DFT results

ωB97M-V//ωB97X-D3(BJ) predicts that gaseous SnBr2I (name: dibromoiodotin) has a Br 4p character of the excess-electron orbital in the relaxed anion of 29 %, a Sn 5s character of the excess-electron orbital in the relaxed anion of 24 %, an I 5p character of the excess-electron orbital in the relaxed anion of 24 %, a Sn 5p character of the excess-electron orbital in the relaxed anion of 21 % and a √⟨r²⟩ of the excess-electron orbital at the anion's equilibrium structure of 2.5 Å.